DFT results

Formula & Space group & System & Functional & Result \\
\hline
orthorhombic KLaRu$_2$O$_6$ & Amm2, orthorhombic & (001)-plane biaxial strain: +3% & MACE-MPA-0+D3(BJ) (machine-learned potential) & lowest optical phonon at the zone centre (negative if imaginary) 88.22 cm⁻¹ \\
tetragonal GdLaSi$_4$ & I-4m2, tetragonal & - & MACE-MPA-0 (machine-learned potential) & lowest optical phonon at the zone centre (negative if imaginary) 88.84 cm⁻¹ \\
trigonal NiBi$_2$ & P31m, trigonal & - & DFT (PBE) & lowest optical phonon at the zone centre (negative if imaginary) 46.32 cm⁻¹ \\
cubic ordered PbHf$_{0.5}$Ti$_{0.5}$O$_3$ & Fm-3m, cubic & - & DFT (PBEsol) & lowest optical phonon at the zone centre (negative if imaginary) -131.8 cm⁻¹; mean electronic relative permittivity 7.511 \\
tetragonal zirconium disulfide & P4$_2$/nmc, tetragonal & - & DFT (PBE) & lowest optical phonon at the zone centre (negative if imaginary) -63.28 cm⁻¹ \\
trigonal ordered Si$_{0.5}$Ge$_{0.25}$Sn$_{0.25}$ & P3m1, trigonal & at a pressure of 4 GPa & MACE-MPA-0 (machine-learned potential) & lowest optical phonon at the zone centre (negative if imaginary) 72.42 cm⁻¹ \\
stannite Cu$_2$HgSiTe$_4$ & I-42m, tetragonal & (001)-plane biaxial strain: -2.4% & DFT (PBEsol) & lowest optical phonon at the zone centre (negative if imaginary) 34.73 cm⁻¹ \\
rhombohedral ordered ZnS$_{0.8}$Te$_{0.2}$ & R-3m, rhombohedral & - & PET-MAD-S 1.6 (machine-learned potential) & lowest optical phonon at the zone centre (negative if imaginary) 13.78 cm⁻¹ \\
H2Cd2SiO5 & Imm2 & - & MACE-MPA-0 (machine-learned potential) & lowest optical phonon at the zone centre (negative if imaginary) -112.4 cm⁻¹ \\
Al2PAs & P-4m2 & on the lattice of Ga2PAs & MACE-MPA-0 (machine-learned potential) & lowest optical phonon at the zone centre (negative if imaginary) 128.9 cm⁻¹ \\
tetragonal SnCuO$_2$ & P4mm, tetragonal & - & optB88-vdW & lowest optical phonon at the zone centre (negative if imaginary) 153.7 cm⁻¹ \\
tetragonal InAl$_2$Bi$_3$ & I-4m2, tetragonal & - & DFT (PBEsol) & lowest optical phonon at the zone centre (negative if imaginary) 27.86 cm⁻¹ \\